| Formula | Space group | Case | Functional | Remark | Result |
|---|---|---|---|---|---|
| pyrite-type MgO2 | - | - | r2SCAN | - | nearest-neighbour spacing d(O–O) 1.49 Å; closest Mg–O contact distance 2.08 Å |
| kagome Fe3Sn2 | R-3m | dilute Al solute | r2SCAN | it replaces Sn; with a chemical potential of 0.0 eV for the replaced atom | solution energy referenced to the solute's elemental chemical potential -0.41 eV |
| SrLaO2(O2) | Cm | (100) surface, ending in O over O, O and La, from the bulk band edges | r2SCAN | - | ionisation energy 5.83 eV |
| cubic Au2HfAl(100) slab | Fm-3m, no. 225 | outermost layer 2 Au, subsurface HfAl and, on the other side, outermost layer HfAl, subsurface 2 Au | r2SCAN | - | average surface energy of the two slab faces 1.70 J/m^2; mean direction-averaged surface stress (tensile positive) 1.9 N/m |
| Sr3MgPtO6 | R-3c | (01-12) surface, ending in half a plane of SrMg over O | r2SCAN | - | E_CBM − E_SS (lowest unoccupied surface state) 1.96 eV; directionally averaged tensile surface stress 0.2 N/m |
| Cu2ZnGeTe3.917S0.083 | I-4 | random alloy | r²SCAN+rVV10 | - | mean nearest-neighbor Cu–Te bond distance 2.55 Å; mean nearest-neighbor Cu–S bond distance 2.29 Å; mean nearest-neighbor Zn–Te bond distance 2.62 Å; mean nearest-neighbor Zn–S bond distance 2.37 Å; mean nearest-neighbor Ge–Te bond distance 2.63 Å; mean nearest-neighbor Ge–S bond distance 2.35 Å |
| trigonal Mg2ZnP2 | P3m1, no. 156 | Li incorporated on the Zn sublattice | DD-RSH-CAM | - | transition level ε(0/1-) measured from the VBM 0.00 eV; transition level ε(0/1-) measured down from the CBM 1.76 eV |
| M-type LuTaO4 | C2/c, no. 15 | - | r2SCAN | - | cohesion energy calculated with SO coupling 7.36 eV/atom |